Computed values

Ba2Cd2Au4ZnAg (space group C222, orthorhombic) by HSE06 -> DOS within ~0.4 eV of E_F 0.359 states/eV per atom, VRH shear modulus G 11.89 GPa, VRH Young's modulus 33.14 GPa, highest Γ-point phonon frequency of the simulation cell 132.3 cm⁻¹, ν (Hill average) 0.394, speed of sound (longitudinal, polycrystalline) 2.655 km/s
Y6C2NO3 (space group C2/m, monoclinic) by BLYP -> DOS within ~0.4 eV of E_F 0.150 states/eV per atom, ΔE_mix vs. R-3m Y2NO and R-3m Y2CO -31.09 meV atom⁻¹
VPd (space group P4/nmm, tetragonal) by r2SCAN+rVV10 -> DOS within ~0.4 eV of E_F 0.939 states/eV per atom
Y2SiS (space group C2/m, monoclinic) by optB88-vdW -> DOS within ~0.4 eV of E_F 0.250 states/eV per atom
BaNi2Pb2O7 (space group I4/mmm, tetragonal) by PBEsol+SOC (remark: not the ground state) -> DOS within ~0.4 eV of E_F 0.387 states/eV per atom, largest atomic spin magnetic moment 1.456 μB, largest orbital moment magnitude on any atom 0.177 μB
ZrSnSe4 (space group P2/m) by LDA (VWN) -> DOS within ~0.4 eV of E_F 0.320 states/eV per atom
Nb3VRu2 (space group Pm, monoclinic) by r2SCAN -> DOS within ~0.4 eV of E_F 0.842 states/eV per atom, highest Γ-point phonon frequency of the simulation cell 287.0 cm⁻¹, ΔE_mix vs. I4/mmm V2Ru and I4/mmm Nb2Ru 36.62 meV atom⁻¹
Y4HfZrZn6 (space group C2/m, monoclinic) by r2SCAN -> DOS within ~0.4 eV of E_F 0.815 states/eV per atom, highest Γ-point phonon frequency of the simulation cell 188.0 cm⁻¹, ΔE_mix vs. P-3m1 Y2ZrZn3 and P-3m1 Y2HfZn3 -0.519 meV atom⁻¹
NbV3Ni8 (space group Immm) by rVV10 -> DOS within ~0.4 eV of E_F 0.782 states/eV per atom
SrCaPtAu (space group C2, monoclinic) by HSE06 -> DOS within ~0.4 eV of E_F 0.317 states/eV per atom
Zr6Ta3IrRh2 (space group Cmmm, orthorhombic) by HSE06 -> DOS within ~0.4 eV of E_F 0.638 states/eV per atom, highest Γ-point phonon frequency of the simulation cell 217.6 cm⁻¹, ΔE_mix vs. P4/mmm Zr2TaRh and P4/mmm Zr2TaIr -4.584 meV atom⁻¹
V4SiS8 (space group F-43m), on the lattice of V4SiSe8 by r2SCAN -> DOS within ~0.4 eV of E_F 0.343 states/eV per atom, spin polarization around the Fermi energy -60.70 %, largest atomic spin magnetic moment 1.012 μB
AlCo6P4 (space group P-6m2, hexagonal) by r2SCAN+rVV10 -> DOS within ~0.4 eV of E_F 0.572 states/eV per atom
Ba2NiPt2 (space group P-3m1, trigonal) by rMS-RPBEl -> DOS within ~0.4 eV of E_F 0.789 states/eV per atom, ΔE_mix vs. P-3m1 Ba2Ni3 and P-3m1 Ba2Pt3 -41.07 meV atom⁻¹
W5MoN6 (space group P3m1, trigonal) by HSE06 -> DOS within ~0.4 eV of E_F 0.545 states/eV per atom
YZrZnCd (space group I4/mmm, tetragonal) by PBEsol -> DOS within ~0.4 eV of E_F 0.868 states/eV per atom, VRH shear modulus G 30.65 GPa, VRH Young's modulus 81.99 GPa, highest Γ-point phonon frequency of the simulation cell 192.6 cm⁻¹, ΔE_mix vs. P4/mmm YZrZn2 and P4/mmm YZrCd2 27.91 meV atom⁻¹, ν (Hill average) 0.338
CuAg2SbTe4 (space group Cmmm, orthorhombic) by MS0 -> DOS within ~0.4 eV of E_F 0.462 states/eV per atom
Cr2RuIr5 (space group I4/mmm, tetragonal) by WC -> DOS within ~0.4 eV of E_F 0.835 states/eV per atom, spin polarization around the Fermi energy 30.05 %, largest atomic spin magnetic moment 1.535 μB
ZrTaAlC (space group Cm, monoclinic) by HSE03 -> DOS within ~0.4 eV of E_F 0.292 states/eV per atom, ΔE_mix vs. R3m Zr2AlC and R3m Ta2AlC -0.147 meV atom⁻¹
LuPd2Ag (space group C2/m, monoclinic) by HSE12s -> DOS within ~0.4 eV of E_F 0.261 states/eV per atom
Ti2CoS3 (space group P6322, hexagonal) by r2SCAN (remark: not the ground state) -> DOS within ~0.4 eV of E_F 0.506 states/eV per atom, spin polarization around the Fermi energy 49.87 %, highest Γ-point phonon frequency of the simulation cell 345.8 cm⁻¹, largest atomic spin magnetic moment 1.970 μB
CaYIr2Al (space group C2, monoclinic) by r2SCAN -> DOS within ~0.4 eV of E_F 0.458 states/eV per atom
BaCa3Zn4Ge4 (space group C2/m, monoclinic) by HSE06 -> DOS within ~0.4 eV of E_F 0.140 states/eV per atom, ΔE_mix vs. P63/mmc BaZnGe and P63/mmc CaZnGe 14.59 meV atom⁻¹
BaAuSnGe2 (space group I4mm, tetragonal) by WC -> DOS within ~0.4 eV of E_F 0.303 states/eV per atom, ΔE_mix vs. I4mm BaAuSn3 and I4mm BaAuGe3 12.76 meV atom⁻¹
Ti2NbC2Si (space group P-6m2, hexagonal) by PBEsol -> DOS within ~0.4 eV of E_F 0.376 states/eV per atom, VRH shear modulus G 117.7 GPa, VRH Young's modulus 298.0 GPa, elastic constant C11 327.6 GPa, elastic constant C12 132.3 GPa, elastic constant C13 162.4 GPa
BaLaAu2Sn2 (space group C2/m, monoclinic) by r2SCAN (remark: doubtful: it relaxed to a cell whose proportions differ from the given one's by over 8%) -> DOS within ~0.4 eV of E_F 0.624 states/eV per atom
WNbS2TeSe (space group Pm) by LAK -> DOS within ~0.4 eV of E_F 0.361 states/eV per atom
CaF2-type platinum dialuminide by SCAN+rVV10 (remark: doubtful) -> DOS within ~0.4 eV of E_F 0.323 states/eV per atom
Fe4Al3Ge (space group Im-3m, cubic) by r2SCAN -> DOS within ~0.4 eV of E_F 0.645 states/eV per atom, spin polarization around the Fermi energy -64.75 %, largest atomic spin magnetic moment 0.604 μB, ΔE_mix vs. Pm-3m FeAl and Pm-3m FeGe -57.51 meV atom⁻¹
Gd2La2O3N (space group Pm, monoclinic) by PBEsol -> DOS within ~0.4 eV of E_F 0.368 states/eV per atom, spin polarization around the Fermi energy -18.60 %, VRH shear modulus G 85.17 GPa, VRH Young's modulus 213.8 GPa, highest Γ-point phonon frequency of the simulation cell 414.9 cm⁻¹, largest atomic spin magnetic moment 6.829 μB
Y6BiO12 (space group R-3, rhombohedral), ε_[0001] = -1.6%, uniaxial by HISS -> DOS within ~0.4 eV of E_F 0.434 states/eV per atom, total energy per atom referenced to zero strain 2.582 meV atom⁻¹, uniaxial normal stress (compression negative) -3.819 GPa
HfB (space group P21/m) by r2SCAN -> DOS within ~0.4 eV of E_F 0.464 states/eV per atom